First-principles data

With RPBE-D3//r²SCAN+rVV10, we obtain for XeF₂ on amorphous SiO₂ with 4.1 Si-CH₃ groups/nm² (coverage 0.69 per nm², reacted: split into Xe (unbound), CH3F (with CH3 from the surface, unbound) and F (on Si), 2 Xe-F bonds opened) (remark: not checked against measurements; one small patch, and a learned potential made the glass; other products may be lower) a reactive adsorption energy from the gas (negative if exothermic) of -6.12 eV.

With RPBE//r²SCAN+rVV10, we obtain for the removal of one surface atom as SiI(g) on Si(111), with one H on each top Si atom, after replacing 5.2 H per nm² by I (1.15 nm² cell) (remark: not checked against measurements; an upper bound) a removal energy (at the easiest site found, with any ligands taken from the surface) of 4.57 eV.

Calculations on an O atom (bonded to 2 In, 1 Ga and 1 Zn at 1.89 to 2.33 Å) in amorphous phase of InGaZnO₄ (270 K/ps quench) (defect-free, quenched sample 4) with HSE06 on r²SCAN geometries (remark: such values missed their lab check; a learned potential made the glass) yield a quadrupole coupling C_Q of ¹⁷O of 3.17 MHz.

With r²SCAN ΔSCF on r²SCAN+rVV10 geometries, we obtain for a C atom (bonded to 3 H and N; one of 8 alike) of intact adsorbed Hf(NMe2)4 on Ru(0001)-(1×1)-H with H in all fcc hollows (coverage 0.99 per nm²) (remark: its lab check passed, but had no case like this; partly dissociated, with a bond stretched by over 18%; a bond of the surface opens) a core-level C 1s binding energy (from the Fermi level, calibrated to one measured line) of 285.28 eV.